PBE run on Hf3ZrCN3 in R3m, +1% uniaxial strain along [0001] finished: a = 3.232 Å, c lattice constant = 32.06 Å, density = 11.69 g/cm³, mean nearest-neighbour distance = 2.271 Å, minimum first-shell distance around Zr = 2.307 Å, d_max from Zr to its first coordination shell = 2.365 Å
PBEsol run on Ba3Au2 in R-3, at 2 GPa finished: a = 9.693 Å, c lattice constant = 18.45 Å, density = 8.024 g/cm³, mean nearest-neighbour distance = 3.238 Å, minimum first-shell distance around Ba = 3.203 Å, d_max from Ba to its first coordination shell = 3.904 Å
PBEsol run on TaOTe in Pmn21 finished: a = 3.548 Å, b lattice parameter = 5.335 Å, c lattice constant = 5.592 Å, density = 10.18 g/cm³, mean nearest-neighbour distance = 2.292 Å, minimum first-shell distance around O = 2.047 Å
PBEsol run on Li2InMg in Fm-3m, at 2 GPa finished: a = 6.509 Å, density = 3.685 g/cm³, mean nearest-neighbour distance = 2.818 Å, avg. NN distance at the Mg site (8 neighbors) = 2.818 Å
PBE run on ordered Hf0.5Ti0.5O2 in P-4m2 finished: a = 3.501 Å, c lattice constant = 5.234 Å, density = 7.515 g/cm³, mean nearest-neighbour distance = 1.985 Å; vs measured: Hf0.5Ti0.5O2 (Pbcn): density 7.21 g/cm³
PBE run on ordered Hg0.5Zn0.5F2 in I41/amd finished: a = 5.413 Å, c lattice constant = 10.59 Å, density = 7.319 g/cm³, mean nearest-neighbour distance = 2.278 Å
PBE run on Pb2ZrTiO6 in I4mm finished: a = 5.695 Å, c lattice constant = 8.654 Å, density = 7.686 g/cm³, mean nearest-neighbour distance = 2.050 Å, minimum first-shell distance around Ti = 1.798 Å, d_max from Ti to its first coordination shell = 1.988 Å
PBE+D3(BJ) run on Hf2TiSnS8 in Cm finished: a = 13.09 Å, b lattice parameter = 3.562 Å, c lattice constant = 12.42 Å, density = 5.113 g/cm³, mean nearest-neighbour distance = 2.490 Å, ∠(a, c) of the conventional cell = 119.0 degrees